First-principles data

Cu2MoCl6 [R-3] by HSE12s => magnetic moment 0.22 μB/atom
Ti7Fe4Co2 [C2/m], P = 12 GPa by r²SCAN (remark: doubtful: it relaxed to a cell whose proportions differ from the given one's by over 8%) => magnetic moment 0.44 μB/atom
V2MnPd9 [P4/mmm] by r²SCAN => magnetic moment 0.58 μB/atom
GdNiO2 [P4/mmm], P = 8 GPa by r²SCAN => magnetic moment 1.99 μB/atom
ZrMn6GaSn5 [P-6m2], on the lattice of ZrMn6GaPb5 by r²SCAN => magnetic moment 1.73 μB/atom
MnRu2Li [R-3m], P = 9 GPa by TASK => magnetic moment 0.00 μB/atom
Ni8AgAu3 [P-6m2] by r²SCAN => magnetic moment 0.43 μB/atom
W2CrMn [Fm-3m], same cell size and shape as Nb2CrMn by r2SCAN+SOC => magnetic moment 0.45 μB/atom
Ni2CuZn [Fm-3m], on the lattice of Ni2CuSn by r²SCAN => magnetic moment 0.00 μB/atom
TaTi5C4 [P3m1] by PBEsol => magnetic moment 0.04 μB/atom
MnAu5Al [P4/mmm] by AM05 => magnetic moment 0.00 μB/atom
MnFe2Ni8 [C2/m], +2.4% strain applied along the [100] axis by PBEsol => magnetic moment 1.21 μB/atom